Calculated properties

r2SCAN predicts that AgCuSnF$_6$ [P-31c, trigonal] has a mean Bader charge (Ag) of 0.83 e, a mean Bader charge (Cu) of 0.89 e, a mean Bader charge (Sn) of 2.79 e and a mean Bader charge (F) of -0.75 e.
r2SCAN+rVV10 predicts that C18H16 [P21/c] has a mean Bader charge (C) of -0.05 e and a mean Bader charge (H) of 0.05 e.
r2SCAN gives Y$_2$RhAuGa$_4$ [Amm2, orthorhombic] a mean Bader charge (Y) of 1.69 e, a mean Bader charge (Rh) of -1.28 e, a mean Bader charge (Au) of -1.46 e and a mean Bader charge (Ga) of -0.16 e.
r2SCAN predicts that Y$_2$Ge$_2$O$_7$ (yttrium pyrogermanate) [C2/m, monoclinic] has a mean Bader charge (Y) of 2.30 e, a mean Bader charge (Ge) of 2.52 e and a mean Bader charge (O) of -1.38 e.